Calculated properties

Calculations on HfInTe2 in R-3m, no. 166 with hybrid DFT (HSE06) yield a D(E) averaged from about 0.2 eV below to about 0.2 eV above EF of 0.446 states/eV per atom and a mean magnitude of the group velocity on the Fermi surface of 5.897 10⁵ m/s.

Calculations on CuAuSn in I4/mmm (+1% biaxial strain in the (001) plane) with DFT (r2SCAN) yield a D(E) averaged from about 0.2 eV below to about 0.2 eV above EF of 0.287 states/eV per atom, a strain energy per atom of 0.920 meV atom⁻¹ and a mean in-plane stress σ∥ (positive = tensile) of 0.853 GPa.